{"compound": "intermetallic CdPd5Zn2", "space_group": "P42/mmc, tetragonal", "method": "r2SCAN", "formation energy [eV per atom]": -0.43}
{"compound": "V4SSe6Te", "space_group": "Cm", "method": "rev-vdW-DF2", "formation energy [eV per atom]": -0.70}
{"compound": "U2Fe3Sn", "space_group": "P63/mmc", "method": "PBEsol", "remark": "doubtful", "formation energy [eV per atom]": -0.05}
{"compound": "Sr3PSb", "space_group": "Pmmn, orthorhombic", "method": "PET-OMAD-S (machine-learned potential)", "formation energy [eV per atom]": -1.07}
{"compound": "CaPdSn4", "space_group": "Cmcm", "method": "r2SCAN", "formation energy [eV per atom]": -0.37}
{"compound": "La4AgO7", "space_group": "C2/m", "method": "SevenNet-0 (machine-learned potential)", "formation energy [eV per atom]": -2.92}
{"compound": "platinum indium germanide (Pt6InGe)", "space_group": "Fmmm, orthorhombic", "method": "vdW-DF-cx", "remark": "doubtful: it includes the strain energy of another functional's geometry", "formation energy [eV per atom]": -0.16}
{"compound": "Pb2Bi2S7", "space_group": "Imma", "method": "PBEsol", "formation energy [eV per atom]": -0.14}
{"compound": "manganese nickel aluminum sulfide (Mn2Ni3AlS8)", "space_group": "R-3m, rhombohedral", "method": "rMS-RPBEl", "remark": "doubtful: it includes the strain energy of another functional's geometry", "formation energy [eV per atom]": -0.48}
{"compound": "tantalum niobium titanium nitride (Ta2Nb2TiN5)", "space_group": "P-6m2, hexagonal", "method": "PET-OMat-S (machine-learned potential)", "formation energy [eV per atom]": -1.26}
{"compound": "In3Al2P4As", "space_group": "R3m, rhombohedral", "method": "LAK", "remark": "doubtful: it includes the strain energy of another functional's geometry", "formation energy [eV per atom]": -0.52}
{"compound": "barium scandium manganese oxide (Ba3ScMn2O9)", "space_group": "P-3m1, trigonal", "method": "r2SCAN", "formation energy [eV per atom]": -2.77}